Computed values

Within DFT (LDA), the (001) surface of Pd4 W1 [I4/m] (9.6 Å film) is found to have a theoretical bandgap of 0.00 eV. Within OFR2, a freestanding sheet of Pt1 S6 Sn1 Ti1 [Cm] (2 layers) is found to have a theoretical bandgap of 0.98 eV.